Computed values

PET-OMat-S (machine-learned potential) run on La2Cu (P-3m1) finished: lowest optical phonon at the zone centre (negative if imaginary) = 46.14 cm⁻¹